First-principles data

Task: estimate the DFT (PBEsol) result for a neutral vacancy on the Ti sublattice (site 2 of 4) in Ti$_{6}$NbBi (Amm2) (32-atom cell).
Answer: N(E) within ~0.4 eV of E$_{F}$ 1.221 states/eV per atom

Q: What does HSE06 hybrid DFT give for Au$_{5}$Ag$_{6}$Sn (Immm)?
A: The N(E) within ~0.4 eV of E$_{F}$ is 0.243 states/eV per atom.

Q: What does r2SCAN meta-GGA give for the (0001) surface of Fe (iron) (R$\bar{3}$m) (19.3 Å film)?
A: The N(E) within ~0.2 eV of E$_{F}$ is 1.308 states/eV per atom.

Task: estimate the r2SCAN meta-GGA result for the V$_{2}$WCr$_{3}$(1 0 0) surface (Cmmm) (6.2 Å film).
Answer: N(E) within ~0.2 eV of E$_{F}$ 1.261 states/eV per atom

Task: estimate the AM05 result for a neutral Sb-on-Pt antisite defect (site 1 of 3) in Ba$_{2}$Pt$_{4}$Ga$_{3}$Sb (C222) (30-atom cell).
Answer: N(E) within ~0.4 eV of E$_{F}$ 0.422 states/eV per atom

Task: estimate the DFT (PBEsol) result for the Y$_{2}$ZrAs$_{3}$(0 0 1) surface (I4/mmm) (16.8 Å film).
Answer: γ$_{surf}$ 0.79 J/m^2

Q: What does HSE06 hybrid DFT give for the ZrBi(1 0 1) surface (P4/nmm) (13.4 Å film)?
A: The calculated band gap is 0.00 eV.

Q: What does DFT (PBEsol) give for Ta2WAl (P4/mmm) (remark: without LO-TO splitting)?
A: The highest optical phonon frequency at Γ is 306 cm-1.

Task: estimate the DFT (PBEsol) result for ordered Sn$_{0.75}$Ge$_{0.25}$S$_{1.5}$Se$_{0.25}$Te$_{0.25}$ (Cm).
Answer: formation energy referenced to the R3m phases of Sn$_{4}$S$_{6}$SeTe and Ge$_{4}$S$_{6}$SeTe 9.064 meV atom⁻¹

Q: What does BEEF-vdW give for ordered In$_{0.5}$Ga$_{1.5}$NSb (R3m) (remark: doubtful: it includes the strain energy of another functional's geometry)?
A: The formation energy from the elements is 0.23 eV/atom.

Q: What does r2SCAN meta-GGA give for a Pb atom occupying a Ba lattice site in BaOsF$_{6}$ (R$\bar{3}$m) (1 in 4)?
A: The total spin moment per cell is 8 Bohr magnetons and the highest spin magnetic moment among all atomic sites is 1.212 Bohr magnetons.

Q: What does mTASK give for an Er atom occupying a Pb lattice site in B1 lead sulfide (1 in 16)?
A: The total spin moment per cell is 2 Bohr magnetons and the highest spin magnetic moment among all atomic sites is 2.521 Bohr magnetons.